r2SCAN meta-GGA run on romarchite (SnO), V_Sn–V_O pair, charge 0 finished: Bader charge of O (mean over 2 atoms 2.4 Å from the defect's centre) = -1.28 e, Bader charge of Sn (mean over 2 atoms 2.9 Å from the defect's centre) = 1.25 e, Bader charge of Sn (one atom 3.0 Å from the defect's centre) = 1.25 e, Bader charge of O (mean over 3 atoms 3.1 Å from the defect's centre) = -1.30 e, Bader charge of Sn (one atom 3.7 Å from the defect's centre) = 1.33 e, Bader charge of Sn (mean over 2 atoms 3.8 Å from the defect's centre) = 1.33 e
PBEsol + transition-state theory with r²SCAN vibrations run on PtAl in P213, stoichiometric crystal (remark: the same calculation in r2SCAN missed its lab check on diffusion in compounds; a lower path may exist) finished: Arrhenius activation energy at 300 °C of the net-transport (not tracer) diffusivity of Pt = 3.94 eV, log10 of the net-transport (not tracer) diffusivity of Pt in cm²/s at 100 °C = -53.1, log10 of the net-transport (not tracer) diffusivity of Pt in cm²/s at 300 °C = -34.5, log10 of the net-transport (not tracer) diffusivity of Pt in cm²/s at 400 °C = -29.4
ωB97M-V//ωB97X-D3(BJ) run on gas-phase reaction SnH3(SH)⁻ → SnH3 + SH⁻ (remark: not checked against measurements) finished: dissociation energy at 0 K = 1.11 eV
HSE06 hybrid DFT run on monoclinic HfO2 in P21/c, interstitial Mo, charge +2, spin 1, about Ci symmetry, nucleus: Hf with 7 O at 2.03 to 2.25 Å, 3.3 Å from the atom with the most spin, mean of 2 alike (remark: hardly checked against measurements for such a metal; the ground state is unsure; the isotropic part lacks core polarization) finished: principal ¹⁷⁷Hf hyperfine value (smallest in size) = 1.98 MHz, principal ¹⁷⁷Hf hyperfine value (middle in size) = 2.01 MHz, principal ¹⁷⁷Hf hyperfine value (largest in size) = 2.34 MHz
rev-vdW-DF2 run on bare Cu(111) surface, ordered monolayer of the thiol C11H22S (R-SH → RS* + ½ H2, R = undec-10-enyl), 5.21 molecules per nm², 2 per cell (remark: not checked against measurements; without the metal adatoms that real thiolates bind) finished: reaction energy per molecule (from the uncoated surface and the gas, negative if favourable) = -1.92 eV, reaction energy per area (from the uncoated surface and the gas, negative if favourable) = -10.0 eV/nm²
r2SCAN meta-GGA run on a-InGaZnO (In:Ga:Zn = 5:1:3), Zn atom (neighbours O at 1.92, 1.97, 1.98 and 2.17 Å; nearest metal In at 2.91 Å), defect-free, quenched sample 4 (remark: not checked against measurements; a learned potential made the glass) finished: initial-state Zn 1s binding-energy shift (relative to its element's mean in the defect-free film) = 0.58 eV
r²SCAN+rVV10 run on individual Co atom on the (100) surface of Mo (remark: this method missed its lab check on metal adatoms; functionals disagree on its spin; the slab's magnetism may be an artefact) finished: adsorption energy from the free atom (negative if bound) = -4.526 eV
DFT (PBEsol) run on RP-structured Ba2HfO4, (001) film at 0% biaxial strain, space group I4/mmm, the ideal Ruddlesden-Popper cell's axes a ≤ b (remark: the same calculation in r2SCAN+rVV10 missed its lab check; r2SCAN+rVV10 missed a lab check of how strain shifts anatase's soft mode) finished: soft-mode frequency along a = 94 cm-1, soft-mode frequency along b = 94 cm-1, soft-mode frequency along c = 138 cm-1, soft-mode share of the ionic permittivity along a = 0.61, soft-mode share of the ionic permittivity along b = 0.61, soft-mode share of the ionic permittivity along c = 0.36